Within r2SCAN+rVV10, alpha-PbO (space group P4/nmm, #129) (at 300 K) is found to have a phononic part of the thermal conductivity of 7.4 W/(m K), a κ_lat without phonon-isotope scattering of 7.4 W/(m K), a phonon thermal conductivity for a grain size of 100 nm of 5.5 W/(m K), a lattice thermal diffusivity of 4.0 mm²/s, a C_V per unit volume of 1.84 MJ/(m³ K) and a heat-capacity-weighted anharmonic phonon linewidth as a percentage of frequency of 3.2. Experimentally, PbO (phase not stated) has a thermal conductivity of 2.77 W/(m K) (ceramic, 310.9 K, bulk density 7.98 g/cm3).

Within DFT-r2SCAN, Ca4AsNSe (space group I4mm) (at 300 K) is found to have a κ_L,a of 2.4 W/(m K), a b-axis lattice thermal conductivity of 2.4 W/(m K) and a κ_lat (c axis) of 1.8 W/(m K).

Within DFT-r2SCAN, Ba3CuPtO6 (space group C2/c) (at 300 K) is found to have a κ_L,a of 5.2 W/(m K), a b-axis lattice thermal conductivity of 3.5 W/(m K) and a κ_lat (c axis) of 5.3 W/(m K).

ZnTeO4 (space group P2/c) (at 300 K) was studied in DFT-r2SCAN, where its κ_L,a equals 6.3 W/(m K), its b-axis lattice thermal conductivity equals 5.3 W/(m K) and its κ_lat (c axis) equals 6.7 W/(m K).

Within r2SCAN+U, YCrTeO6 (space group P-31c, #163) (at 600 K) is found to have a κ_L,a of 6.8 W/(m K), a b-axis lattice thermal conductivity of 6.8 W/(m K) and a κ_lat (c axis) of 4.6 W/(m K).

Within r2SCAN+U, Y3VO6 (space group Cmc21) (at 600 K) is found to have a phononic part of the thermal conductivity of 2.6 W/(m K), a κ_lat without phonon-isotope scattering of 2.6 W/(m K), a phonon thermal conductivity for a grain size of 100 nm of 2.2 W/(m K), a lattice thermal diffusivity of 0.88 mm²/s, a C_V per unit volume of 2.95 MJ/(m³ K) and a heat-capacity-weighted anharmonic phonon linewidth as a percentage of frequency of 5.0.

Within DFT-r2SCAN, SrGa2O4 (space group P2_1/c, #14) (at 600 K) is found to have a phononic part of the thermal conductivity of 1.1 W/(m K), a κ_lat without phonon-isotope scattering of 1.1 W/(m K), a phonon thermal conductivity for a grain size of 100 nm of 1.1 W/(m K), a lattice thermal diffusivity of 0.40 mm²/s, a C_V per unit volume of 2.72 MJ/(m³ K) and a heat-capacity-weighted anharmonic phonon linewidth as a percentage of frequency of 6.7.

Within DFT-r2SCAN, CaSnIrO6 (space group P-31c, #163) (at 300 K) is found to have a κ_L,a of 9.1 W/(m K), a b-axis lattice thermal conductivity of 9.1 W/(m K) and a κ_lat (c axis) of 3.7 W/(m K).

Within DFT-r2SCAN, Li2ZnGeS4 (space group Pc, #7) (at 600 K) is found to have a phononic part of the thermal conductivity of 3.5 W/(m K), a κ_lat without phonon-isotope scattering of 3.5 W/(m K), a phonon thermal conductivity for a grain size of 100 nm of 2.3 W/(m K), a lattice thermal diffusivity of 1.8 mm²/s, a C_V per unit volume of 1.99 MJ/(m³ K) and a heat-capacity-weighted anharmonic phonon linewidth as a percentage of frequency of 3.9.

Within r2SCAN+U, Mg2CoTa2O8 (space group C2/c) (at 600 K) is found to have a κ_L,a of 2.5 W/(m K), a b-axis lattice thermal conductivity of 2.6 W/(m K) and a κ_lat (c axis) of 3.3 W/(m K).

Within DFT-r2SCAN, YScN2 (space group R-3m, #166) (at 300 K) is found to have a κ_L,a of 15 W/(m K), a b-axis lattice thermal conductivity of 15 W/(m K) and a κ_lat (c axis) of 14 W/(m K).

Within DFT-r2SCAN, CaLaGaO4 (space group Pnma, #62) (at 600 K) is found to have a phononic part of the thermal conductivity of 3.4 W/(m K), a κ_lat without phonon-isotope scattering of 3.4 W/(m K), a phonon thermal conductivity for a grain size of 100 nm of 2.5 W/(m K), a lattice thermal diffusivity of 1.3 mm²/s, a C_V per unit volume of 2.52 MJ/(m³ K) and a heat-capacity-weighted anharmonic phonon linewidth as a percentage of frequency of 3.5.